First-principles data

compound  space group  functional  enthalpy of formation [eV atom⁻¹]
Pt2NiCoSe8  No. 1  r²SCAN+rVV10  -0.39
NbPd2  I4/mmm  r2SCAN meta-GGA  -0.40